DFT results

the gas-phase reaction PbF3 → PbF2 + F
functional: a collision-limit estimate on ωB97M-V//PBE0-D3(BJ)
remark: not checked against measurements
log10 of an upper bound on the high-pressure rate constant in s⁻¹ (200 °C): 0.4
log10 of an upper bound on the high-pressure rate constant in s⁻¹ (300 °C): 3.2
log10 of an upper bound on the high-pressure rate constant in s⁻¹ (400 °C): 5.1

rutile TiO2 with 1 Mg for Ti and 1 O vacancy in 8 formula units, lowest arrangement found, (110) film clamped to the lattice of RuO2, space group P1, the ideal rutile cell's axes a ≤ b
functional: r²SCAN+rVV10
remark: not checked against measurements; for one orientation of the dopants
lattice constant a: 4.503 Å
lattice constant b: 4.507 Å
lattice constant c: 3.106 Å
volume per formula unit: 31.49 Å³
largest deviation of a cell angle from 90°: 2.4 degrees

h-BN-like layered hexagonal AlN (layers held flat), ε<sub>xx</sub> = ε<sub>yy</sub> = +2% referred to the wurtzite phase's (0001) plane
functional: LDA
remark: not checked against measurements
lattice constant a: 3.150 Å
lattice constant c: 4.254 Å

single Ir atom adsorbed on Ir(211) with 16.4 preadsorbed B atoms per nm², simulation cell of 1.09 nm² in the surface plane
functional: rev-vdW-DF2
remark: the surface itself rearranges; an adsorbed state may be short-lived
shortest bond from adsorbate Ir to surface B: 2.04 Å
shortest bond from adsorbate Ir to surface Ir: 2.69 Å

t-Hf<sub>0.5</sub>Zr<sub>0.5</sub>O<sub>2</sub> (space group P42/nmc) co-doped with 12.5% Al and 6.25% Si on cation sites plus 3.12% compensating V_O per O site, unstressed, disorder represented by a single Hf<sub>13</sub>Zr<sub>13</sub>Al<sub>4</sub>Si<sub>2</sub>O<sub>62</sub> quasirandom cell
functional: GGA-PBEsol
remark: not checked against measurements; the tetragonal cell is distorted, and is tetragonal only on average
calculated band gap (counting any defect levels): 4.01 eV

wurtzite AlN with Sc on 50% of the cation sites, (0001) film at -2% biaxial strain, one quasi-random Al24Sc24N48 cell, single domain
functional: r²SCAN+rVV10
remark: not checked against measurements
piezoelectric constant e33: 2.84 C/m²
piezoelectric constant e31: -0.82 C/m²
piezoelectric constant e15: -0.24 C/m²
piezoelectric constant e31,f of a clamped film: -3.30 C/m²

(2×1)-reconstructed Si(100) with each dimer atom capped by a single H compared with amorphous SiO<sub>2</sub> bearing 4.1 OH/nm², initial uptake of tricarbonyl(trimethylenemethane)ruthenium after the inhibitor butylphosphonic acid (100 Pa; a full layer wherever it stays), precursor partial pressure 10 Pa
functional: transition-state theory on ωB97M-V//r²SCAN+rVV10 (no better than guessing on published processes)
remark: r2SCAN+rVV10 missed its lab check on sticking probabilities; first steps on ideal surfaces, not a film's selectivity; one patch of a glass that a learned potential made; the reference surface relaxed to a lower form; the slab has a lower form; this approach missed its lab check on selectivity; uptake on H-terminated Si is rough; uptake on SiO2 may be too high
log10 of the uptake rate on H-terminated Si over that on SiO2 (150 °C): 0.0
log10 of the uptake rate on H-terminated Si over that on SiO2 (250 °C): 0.4
log10 of the uptake rate on H-terminated Si over that on SiO2 (350 °C): 0.8

bare Cu(111) surface, reaction [C5H4N]* + Hf(NEtMe)4 → NEtMe* + [C5H4N]Hf(NEtMe)3* (Hf(NEtMe)4 = tetrakis(ethylmethylamido)hafnium) at a full inhibitor layer of pyridine (bound by pyridine → C5H4N* + ½ H2; 4.7 per nm²), less one molecule per cell,, 1.48 nm² supercell, gas pressure 10 Pa
functional: transition-state theory on r²SCAN+rVV10
remark: not checked against measurements; a surface atom is drawn up, over an unknown barrier; from a constrained structure, not a true saddle; with estimated vibrations
log10 of the prefactor of the reaction from the adsorbed state in s⁻¹ (250 °C): 12.4
log10 of the rate constant of the reaction from the adsorbed state in s⁻¹ (250 °C): -17.0

GaN, platinum-on-gallium substitution, M<sub>tot</sub> = 2 μ_B at q = +1, M<sub>tot</sub> = 3 μ_B at q = 0
functional: r²SCAN
remark: this method missed its lab check
transition level above valence band (+1/0): 0.63 eV
transition level below conduction band (+1/0): 1.74 eV

reaction RuCp2(g) + AlH3(N(CH3)3)(g) → RuAl(s) + 2 CpH(g) + N(CH3)3(g) + 1/2 H2(g)
functional: ωB97M(2) with measured sublimation enthalpies and rev-vdW-DF2's formation energy of the solid
remark: the same calculation in ωB97M-V missed its lab check
reaction enthalpy at 298 K: -0.21 eV

pair of neutral Mg and Bi atoms in vacuum, energy: CM frame, scattering: classical, potential: repulsive part, state: lowest found
functional: scalar-relativistic ωB97M-V
remark: not checked against measurements
momentum-transfer cross section (at 100 eV): 4.18 Å²
momentum-transfer cross section (at 300 eV): 2.53 Å²
momentum-transfer cross section (at 1000 eV): 1.30 Å²
momentum-transfer cross section (at 3000 eV): 0.645 Å²

bare W(110) surface, reaction [S]* + Ta(NMe2)5 → NMe2* + [S]Ta(NMe2)4* (Ta(NMe2)5 = pentakis(dimethylamido)tantalum) at a full inhibitor layer of butanethiol (bound by BuSH → C4H9* + S* + ½ H2; 2.7 per nm²), less one molecule per cell,, lateral cell area: 1.48 nm²
functional: r²SCAN+rVV10
remark: not checked against measurements; from a constrained structure, not a true saddle
transition-state energy (relative to the separated reactants): -0.16 eV
activation barrier (from the adsorbed state): 1.07 eV

zero-bias junction of FE HfO<sub>2</sub>(001) (Pca2_1) with Ta-terminated TaN(111) on both sides, thickness: 8 cation planes, electrodes: TaN (B1) strained to the film, model: abrupt single-domain, P reference: cubic fluorite
functional: HSE06 band edges on the r²SCAN+rVV10 line-up
remark: this method missed its lab check; an electrode reconstructed
electron barrier (interface that the polarization points away from): 1.69 eV
electron barrier (interface that the polarization points toward): 2.36 eV
hole barrier (interface that the polarization points away from): 4.48 eV
hole barrier (interface that the polarization points toward): 3.81 eV

magnesium and tantalum co-doped AlN, hexagonal BN-like polymorph with planarity enforced, 16.7% and 8.33% of cation sites respectively, epitaxially strained to the (0001) plane of the wurtzite phase at +1% biaxial strain, single Al<sub>36</sub>Mg<sub>8</sub>Ta<sub>4</sub>N<sub>48</sub> SQS
functional: r²SCAN+rVV10
remark: not checked against measurements
lattice constant a: 3.212 Å
lattice constant c: 4.380 Å

a-In–Ga–Zn–O with cation ratio In:Ga:Zn = 10:1:1, In atom (bonded to 6 O; 3.76 Å from the defect) at an O vacancy (charge +2; the missing O was bonded to 3 In and 1 Zn; nearest metals In at 2.5 Å, In at 2.5 Å, In at 2.6 Å, Zn at 2.7 Å and In at 3.3 Å)
functional: r²SCAN
remark: such values missed their lab check, which had only other elements; a learned potential made the glass
quadrupole coupling C_Q of ¹¹⁵In: -233 MHz
field-gradient asymmetry η: 0.67

SiBrCl* → SiCl* + Br* on C49 TiSi<sub>2</sub>(021) (Si-terminated, a < c < b setting)
functional: RPBE//rev-vdW-DF2
remark: not checked against measurements
reaction energy (each species adsorbed separately): -0.63 eV

(0001)-oriented LaF<sub>3</sub> surface, reaction La* + 3 F* + 3 H(Me2amd)(g) → La vacancy + La(Me2amd)3(g) + 3 HF(g) (Me2amd = N,N'-dimethylacetamidinate) at a top La atom (originally bonded to 9 F), lateral cell area of 1.33 nm²
functional: rev-vdW-DF2//r²SCAN+rVV10
remark: r2SCAN+rVV10 missed its lab check on which materials etch
overall reaction energy per atom removed: 7.16 eV

clean (100) surface of TiN, surface Ti atom (bonded to H and 5 N; 0.1 Å below the adsorbate-free surface's top heavy atom; one of 2 alike) beside intact adsorbed Si2H6, areal coverage of 0.86 per square nanometer
functional: r²SCAN+rVV10
bond length Ti-H: 1.95 Å
shortest bond length Ti-N: 2.03 Å
longest bond length Ti-N: 2.22 Å

amorphous InGaZnO4 of low density (5.24 g/cm³), O atom (bonded to 3 In; to 4 In without the defect; 2.33 Å from the defect) at an O vacancy (charge 0; the missing O was bonded to 2 In and 1 Zn; nearest metals In at 1.8 Å, Zn at 2.1 Å, In at 2.5 Å, Ga at 3.1 Å and Ga at 3.6 Å)
functional: r²SCAN
remark: not checked against measurements; a learned potential made the glass; with the core hole its sign may differ
initial-state O 1s binding-energy shift (relative to its element's mean in the defect-free film): 0.21 eV
initial-state O 1s binding-energy shift (relative to the same atom without the defect): 0.14 eV

Cu substituting for Si at the Σ7 (321)[-111] symmetric tilt grain boundary in diamond-cubic Si, charge 0, one solute atom per 1.66 nm²
functional: r²SCAN
remark: not checked against measurements
segregation energy from a substitutional site in bulk Si (negative if bound) (most stable site): -1.28 eV

interstitial N at the coincidence interface of Al-terminated θ-CuAl2(001) with TiN(001), most favourable interstitial site, a single solute atom per 0.72 nm², 1:4 in-plane cell ratio, misoriented by 0°, TiN strained 0.3%/0.3%
functional: r²SCAN
remark: not checked against measurements; an idealized interface, with no sites tried inside the TiN
segregation energy from an interstitial site in bulk CuAl2 (negative if bound): 0.03 eV

H-terminated Si<sub>0.5</sub>Ge<sub>0.5</sub>(100)-(2×1) with one H per dimer atom, etch step (*Ge)(*GeH)(*Si)SiF + HF(g) + H2O(g) → (*GeH)(*Si)SiF2 + *GeH + H2O(g) (HF breaking the Si-Ge back bond, with H2O as the proton's relay), reacting Si initially bonded to F (1.61 Å), Si (2.36 Å), Ge (2.39 Å) and Ge (2.46 Å), breaking the 2.39 Å bond, cell area 1.22 nm²
functional: HSE06-D3(BJ)//r²SCAN+rVV10 with a ωB97M-V cluster correction
remark: r2SCAN+rVV10 missed its lab check on barriers; a higher saddle may lie on the way; one random arrangement of the alloy; the saddle covers only a later part of the step
activation barrier (from the adsorbed state): 1.23 eV
transition-state energy (relative to the separated reactants): 0.43 eV

ligand redistribution SiH<sub>2</sub>Cl<sub>2</sub>(g) + Zn(C<sub>2</sub>H<sub>5</sub>)<sub>2</sub>(g) → SiH<sub>2</sub>ClCH<sub>2</sub>CH<sub>3</sub>(g) + Zn(C<sub>2</sub>H<sub>5</sub>)Cl(g)
functional: ωB97M-V//ωB97X-D3(BJ)
Eckart tunneling factor at the highest transition state (100 °C): 1
Eckart tunneling factor at the highest transition state (200 °C): 1
Eckart tunneling factor at the highest transition state (300 °C): 1
Eckart tunneling factor at the highest transition state (400 °C): 1

β-Ga2O3 (C2/m) with Ta on 1.67% of the Ga sites (6.3×10²⁰ cm⁻³), periodic array of neutral dopants, site beside 6 O, at the undoped r2SCAN lattice, no spin-orbit coupling
functional: LAK on r²SCAN geometries
remark: not checked against measurements
mean energy of the lowest majority-spin Ta d level in the conduction band (above the valence band edge): 3.28 eV
bottom of the lowest majority-spin Ta d level in the conduction band (above the valence band edge): 3.20 eV
top of the lowest majority-spin Ta d level in the conduction band (above the valence band edge): 3.38 eV
filling of the lowest majority-spin Ta d level in the conduction band: 100 %
share on Ta of the lowest majority-spin Ta d level in the conduction band: 76 %